- rutile-type silicon(IV) oxide, uniaxial strain ∥ [100]: -2%: r²SCAN E_strain 3.670 meV per atom, applied uniaxial stress (σ > 0 for tension) -7.170 GPa
- Sr4GeTeI2 [P2/m], +3% uniaxial strain along [100], other dimensions held: PBEsol+D3(BJ) E_strain 4.311 meV per atom, applied uniaxial stress (σ > 0 for tension) 1.460 GPa
- scandium sesquiselenide [Immm, no. 71], uniaxial strain ∥ [010]: +1%: PET-OMat-S (machine-learned potential) E_strain 0.963 meV per atom, applied uniaxial stress (σ > 0 for tension) 1.226 GPa
- Hf2S2Se4Zr [C2/m, no. 12], -1% biaxial strain parallel to (001): r2SCAN+D3(BJ) E_strain 1.229 meV per atom, avg. in-plane stress (+ = tension) -0.820 GPa
- Mn2AlB2 MAB phase [Cmmm], +1% biaxial strain in the (001) plane: HSEsol E_strain 3.405 meV per atom, avg. in-plane stress (+ = tension) 6.186 GPa
- La3In2Ga [P-3m1], +1.5% uniaxial strain along [11-20], other dimensions held: PET-OMAD-S (machine-learned potential) E_strain 1.365 meV per atom, applied uniaxial stress (σ > 0 for tension) 1.038 GPa
- CdNa2STe [P3m1, no. 156], [1-100], [0001] shear strain component = +1.12%: r²SCAN E_strain 0.154 meV per atom, τ 0.167 GPa
- Al2As4Ga3P [R3m, no. 160], uniaxial strain ∥ [11-20]: -0.8%: GGA-PBEsol E_strain 0.512 meV per atom, applied uniaxial stress (σ > 0 for tension) -0.927 GPa
- rutile GeO2 [P42/mnm], +0.8% uniaxial strain along [110]: r²SCAN E_strain 0.722 meV per atom, applied uniaxial stress (σ > 0 for tension) 3.617 GPa
- alpha-germanium(II) sulfide, [010], [100] shear strain component = +4.5%: DFT-LDA (remark: doubtful: it relaxed to a cell whose proportions differ from the given one's by over 8%) E_strain 3.793 meV per atom, τ 1.419 GPa
- Pb4SSnTe4 [R-3m, no. 166], -1% biaxial strain parallel to (10-10): GGA-PBEsol E_strain 1.501 meV per atom, avg. in-plane stress (+ = tension) -0.776 GPa
- Al8CaCdO14 [C2, no. 5], uniaxial strain ∥ [010]: -0.75%: PET-OMat-S (machine-learned potential) E_strain 0.345 meV per atom, applied uniaxial stress (σ > 0 for tension) -1.191 GPa
- Hf2S [P63/mmc], -1.2% uniaxial strain along [11-20]: DFT-LDA E_strain 1.645 meV per atom, applied uniaxial stress (σ > 0 for tension) -2.062 GPa
- HgSb4Sn2Zn [I-4, no. 82], [110], [001] shear strain component = +4.5%: r²SCAN E_strain 6.232 meV per atom, τ 1.359 GPa
- Si2Sn [I4_1/amd, no. 141], -2.25% biaxial strain in (001), no Poisson relaxation: r²SCAN E_strain 13.82 meV per atom, avg. in-plane stress (+ = tension) -4.209 GPa
- tetragonal PdO [P42/mmc], +3% uniaxial strain along [001]: optB86b-vdW E_strain 6.086 meV per atom, applied uniaxial stress (σ > 0 for tension) 5.327 GPa
- KLiO [Cmce, no. 64], [100], [010] shear strain component = +2.25%: r²SCAN E_strain 0.060 meV per atom, τ 0.085 GPa
- Mg3BN3 [P4/mmm], -3% biaxial strain in the (001) plane, other dimensions held: DFT-LDA E_strain 20.80 meV per atom, avg. in-plane stress (+ = tension) -11.40 GPa
- aluminum orthoniobate [P2/c, no. 13], +2% biaxial strain in (100), no Poisson relaxation: DFT-LDA E_strain 10.61 meV per atom, avg. in-plane stress (+ = tension) 8.836 GPa
- AlCoIrZr [F-43m, no. 216], +2.4% biaxial strain in (001), no Poisson relaxation: MACE-MPA-0 (machine-learned potential) E_strain 19.81 meV per atom, avg. in-plane stress (+ = tension) 8.177 GPa
- OSe3Te [P1, no. 1], -2% biaxial strain parallel to (010): r2SCAN+D3(BJ)-ATM E_strain 1.524 meV per atom, avg. in-plane stress (+ = tension) -0.497 GPa
- O6PbSrTe [P312, no. 149], [0001], [11-20] shear strain component = +4.5%: r²SCAN E_strain 3.477 meV per atom, τ 1.577 GPa
- Li7O6Ta [R3, no. 146], -1.2% biaxial strain parallel to (0001): r2SCAN+rVV10+SOC E_strain 1.621 meV per atom, avg. in-plane stress (+ = tension) -2.433 GPa
- Cu2HgSeSiTe3 [Cm, no. 8], -3.6% axial strain along [100] at fixed cross-section: r²SCAN E_strain 10.23 meV per atom, applied uniaxial stress (σ > 0 for tension) -3.523 GPa
- Cd3Hg2Se5 [I-4m2, no. 119], uniaxial strain ∥ [100]: +2%: Stillinger-Weber (force field) E_strain 2.356 meV per atom, applied uniaxial stress (σ > 0 for tension) 1.351 GPa
- wurtzite beryllium selenide, -1.5% biaxial strain parallel to (11-20): GFN1-xTB (tight binding) E_strain 5.250 meV per atom, avg. in-plane stress (+ = tension) -3.361 GPa
- MgTe2Zn [Pmc2_1, no. 26], -1.2% biaxial strain parallel to (100): OFR2 E_strain 1.270 meV per atom, avg. in-plane stress (+ = tension) -0.905 GPa
- Nb3W2Mo [P2/m], +0.75% uniaxial strain along [001]: PET-OMat-S (machine-learned potential) E_strain 0.535 meV per atom, applied uniaxial stress (σ > 0 for tension) 1.280 GPa
- half-Heusler RhScTe, +0.75% biaxial strain parallel to (001): GGA-PBEsol E_strain 1.390 meV per atom, avg. in-plane stress (+ = tension) 1.423 GPa
- ORb2Se2Zn2 [C2/m, no. 12], uniaxial strain ∥ [100]: +2%: r²SCAN E_strain 2.588 meV per atom, applied uniaxial stress (σ > 0 for tension) 1.710 GPa
- KLaO6Ti2 [C2/m, no. 12], uniaxial strain ∥ [010]: +1%: MACE-MPA-0 (machine-learned potential) E_strain 0.722 meV per atom, applied uniaxial stress (σ > 0 for tension) 1.348 GPa
- calcium tetrafluoroberyllate [I4_1/a, no. 88], [110], [001] shear strain component = +1.8%: PET-OMat-S (machine-learned potential) E_strain 0.451 meV per atom, τ 0.725 GPa